At the rVV10 level, NbVMo2S8 [P-6m2] shows a density of states within about 0.4 eV of the Fermi energy of 0.321 states/eV per atom, a near-EF spin polarization of -16.51 % and a maximum local spin moment of 0.732 μ_B.

According to DFT-LDA, C substituting for N (site 2 of 2) in TaNbN [Cm] (11.1% C) (remark: doubtful: the average over energy may be far from the value at the Fermi level itself, and can even change the other way) has a density of states within about 0.4 eV of the Fermi energy of 0.371 states/eV per atom.

At the DFT (PBE) level, Pt6SiGe2 [P-6] shows a density of states within about 0.4 eV of the Fermi energy of 0.217 states/eV per atom.

At the DFT (PBE) level, Mn_Cd in rhombohedral NaCdO2 [R-3m] (with 25% manganese) (remark: doubtful) shows a density of states within about 0.4 eV of the Fermi energy of 0.444 states/eV per atom and a near-EF spin polarization of 52.28 %.

According to AM05, V_Ta^0 in trigonal TaSi3C4 [P3m1] (32-atom supercell) (remark: doubtful) has a density of states within about 0.4 eV of the Fermi energy of 0.160 states/eV per atom.

At the GFN1-xTB (tight binding) level, Al_Ge (next to 3 Ge and 1 Si) in trigonal Ge3Si2C [P3m1] (1 out of 12) shows a density of states within about 0.4 eV of the Fermi energy of 0.170 states/eV per atom.

At the DFT (PBEsol) level, V_Ge^0 (site 5 of 7) in trigonal Ge7C [P-3m1] (48-atom supercell) shows a density of states within about 0.4 eV of the Fermi energy of 0.178 states/eV per atom.

At the r2SCAN meta-GGA level, Cl substituting for C in rock-salt NbC [Fm-3m] (25% Cl) shows a density of states within about 0.4 eV of the Fermi energy of 0.333 states/eV per atom.

At the PBE+D3 level, Bi_Te (site 4 of 5) in monoclinic In2Sb2SeTe5 [Cm] (with 20% bismuth) shows a density of states within about 0.4 eV of the Fermi energy of 0.367 states/eV per atom.

According to DFT (PBEsol), Cl_C (site 3 of 3) in rhombohedral Hf2Zr2C3 [R3m] (with 8.33% chlorine) has a density of states within about 0.4 eV of the Fermi energy of 0.453 states/eV per atom.

According to DFT (PBE), orthorhombic NaHg [Cmcm] has a density of states within about 0.4 eV of the Fermi energy of 0.402 states/eV per atom.

At the optB88-vdW level, monoclinic RuCoIrNiSi8 [P2/m] shows a density of states within about 0.4 eV of the Fermi energy of 0.356 states/eV per atom.

According to DFT (PBEsol), Cd substituting for Mg in MgCuZn [Imma] (12.5% Cd) has a density of states within about 0.4 eV of the Fermi energy of 0.251 states/eV per atom.

At the DFT (PBEsol) level, Sn substituting for Si (8-fold site) in CsEuSi4 [Pmmm] (1 in 16) shows a density of states within about 0.4 eV of the Fermi energy of 1.410 states/eV per atom, a near-EF spin polarization of 75.68 %, a net spin magnetization integrated over the cell of 27.45 μ_B and a maximum local spin moment of 6.638 μ_B.

At the r2SCAN meta-GGA level, orthorhombic Ti4W2NbMoSi8 [Amm2] shows a density of states within about 0.4 eV of the Fermi energy of 0.415 states/eV per atom and a ΔH_mix relative to Ti2WMoSi4 (Pmm2) and Ti2WNbSi4 (Pmm2) of -0.621 meV per atom.

According to GFN1-xTB (tight binding), hexagonal Mo3NbS8 [P-6m2] (remark: doubtful: it relaxed to a cell whose proportions differ from the given one's by over 8%) has a density of states within about 0.4 eV of the Fermi energy of 0.227 states/eV per atom.

At the DFT (PBE) level, La_Y in tetragonal YNi2B2C [I4/mmm] (1 out of 5) shows a density of states within about 0.4 eV of the Fermi energy of 0.386 states/eV per atom.

According to DFT (PBE), RuCuAl4 [P4/mmm] has a density of states within about 0.4 eV of the Fermi energy of 0.372 states/eV per atom.

According to r2SCAN+SOC, Nb has a density of states within about 0.4 eV of the Fermi energy of 1.351 states/eV per atom.

At the DFT (PBE) level, tetragonal WB(110) (5.5 Å thick film) shows a density of states within about 0.4 eV of the Fermi energy of 0.434 states/eV per atom.

According to DFT-LDA, V_Zr^0 in rock-salt ZrN (54-atom supercell) has a density of states within about 0.4 eV of the Fermi energy of 0.280 states/eV per atom.

According to DFT-LDA, V_Al^0 (next to 8 Al, 2 Nb and 2 Ta) in monoclinic TaNbAl6 [C2/m] (24-atom supercell) has a density of states within about 0.4 eV of the Fermi energy of 0.364 states/eV per atom.

At the DFT-LDA level, a neutral Ru-on-Li antisite in LiRuZn2 [Fm-3m] (32-atom cell) shows a density of states within about 0.4 eV of the Fermi energy of 0.604 states/eV per atom.

At the WC level, Sn_Al in hexagonal BaAlGe [P-6m2] (+2.25% biaxial strain in the (0001) plane (indexed on the ordered cell), 1 in 8) shows a density of states within about 0.4 eV of the Fermi energy of 0.537 states/eV per atom.

According to DFT (PBEsol), Ge_Si (next to 1 Mo, 6 Si, 4 Ti and 1 W) in orthorhombic Ti2WMoSi4 [Pmm2] (with 6.25% germanium and +1.5% equibiaxial strain parallel to (001) in the ordered crystal's frame) has a density of states within about 0.4 eV of the Fermi energy of 0.450 states/eV per atom.

According to GFN1-xTB (tight binding), GeSi3C3Sn [P3m1] has a density of states within about 0.4 eV of the Fermi energy of 0.090 states/eV per atom.

At the DFT-LDA level, triclinic Si7CGe6 [P1] shows a density of states within about 0.4 eV of the Fermi energy of 0.077 states/eV per atom.

At the PBE+SOC level, MnP-type PdGe [Pnma] shows a density of states within about 0.4 eV of the Fermi energy of 0.293 states/eV per atom.

At the RPBE level, cubic Li8Na4Hg3Pb [Pm-3m] shows a density of states within about 0.4 eV of the Fermi energy of 0.455 states/eV per atom.

According to optB88-vdW, V_Nb^0 in hexagonal NbS2 [P63/mmc] (24-atom supercell) has a density of states within about 0.4 eV of the Fermi energy of 0.612 states/eV per atom.

According to revPBE+D3(BJ), Ga3AlN2As2 [Cmm2] (remark: doubtful) has a density of states within about 0.4 eV of the Fermi energy of 0.117 states/eV per atom.

At the DFT (PBEsol) level, Sc3TiN4 [Pm-3m] shows a density of states within about 0.4 eV of the Fermi energy of 0.163 states/eV per atom, a VRH shear modulus G of 180.9 GPa, an E_Hill of 431.4 GPa, a ΔH_mix relative to TiN (Fm-3m) and ScN (Fm-3m) of 13.03 meV per atom, a Poisson's ratio νH in the Hill approximation of 0.192 and a polycrystalline longitudinal sound velocity of 10.09 km s⁻¹.